Task: estimate the revPBE result for NbRu3O8 [Cmmm] (-3% strain applied along the [100] axis).
Answer: V/N 11.1 A^3/atom